Simulation summary

At the SCAN level, SnSi$_8$C(010) in #8 (7.4 Å thick film) shows a work function Φ of 4.98 eV. At the r²SCAN level, a (110) slab of Ti$_4$TaRu intermetallic in #12 (11.6 Å thick film) shows a nearest-neighbor distance averaged over all atoms of 2.572 Å, a height difference between the highest and lowest nuclei in the film of 10.17 Å and a min. internuclear distance of 2.444 Å. At the GGA-PBEsol level, V$_9$Te$_5$Se$_3$ in #1 (remark: doubtful: the cells may differ in a second way, such as a distortion that only some of them made, so their differences needn't come from the stated change) shows a density of states within about 0.4 eV of the Fermi energy of 0.701 states/eV per atom and a mixing energy relative to V$_9$Se$_8$ and V$_9$Te$_8$ in the P1 structure of 26.38 meV/atom. According to r²SCAN, a neutral vanadium antisite on the Nb site (site 1 of 2) in tantalum niobium vanadium carbide (Ta$_4$Nb$_3$VC$_8$) in #10 (32 atoms per supercell, pure elements as reference) has an E$_{form}$ of 0.51 eV. At the mBEEF level, a neutral Nb interstitial in NbTe5 in Cmcm (36-atom cell, Nb-rich) (remark: doubtful: it includes the strain energy of another functional's geometry) shows an E$_{form}$ of -0.24 eV. According to HSEsol+SOC, a (100) slab of calcium bismuth fluoride (Ca$_2$BiF) in #129 (11.6 Å thick film) has a calculated minimum direct energy gap of 0.879 eV. According to GGA-PBEsol, Ti$_3$SiO in #63 has an elastic Debye temperature θ$_D$ of 630.8 K. At the HSEsol+SOC level, Ta$_3$TiC$_2$Sn$_2$(11$\bar{2}$0) in #156 (8.0 Å thick film) shows a work function Φ of 4.09 eV. At the HISS+SOC level, the (110) surface of zinc-blende BePo in F-43m (10.3 Å film) shows an electron affinity χ of 3.27 eV. At the HISS level, a (010) film of Ca2AlSi (about 11 Å thick (on the ordered crystal's own axes)) shows a work function Φ of 3.40 eV. According to r²SCAN, an Ag dopant on a Mg site (Ag$_{\mathrm{Mg}}$) (6-fold site) in majindeite (Mg$_2$Mo$_3$O$_8$) (1/4 substitution) (remark: doubtful: a label or description may not fit the structure that was computed) has a calculated widest band gap in the vicinity of the Fermi level of 0.769 eV and a calculated ε(lowest unoccupied) − ε(highest occupied) of 0.000 eV. According to SevenNet-l3i5 (machine-learned potential), a neutral O-site vacancy (V$_{\mathrm{O}}$) (site 4 of 5) in lanthanum titanium oxide (La$_3$Ti$_4$O$_{12}$) in #38 (38 atoms per supercell, pure elements as reference) has an E$_{form}$ of 5.65 eV.